a-Al<sub>2</sub>O<sub>3</sub> (7.2 F/nm²), Ti atom (bonded to 4 Cl, and to O of the surface) of intact adsorbed TiCl4, coverage 0.90 × 10¹⁴ cm⁻² | r2SCAN+rVV10 (remark: one small patch, and a learned potential made the glass; the surface is metastable, as it has a lower form; partly dissociated, with a bond stretched by over 18%; a bond of the surface opens) | shortest Ti–Cl bond length: 2.17 Å | longest Ti–Cl bond length: 2.66 Å | titanium–oxygen bond distance to the surface: 1.73 Å | height relative to the topmost heavy atom of the surface before adsorption: 0.4 Å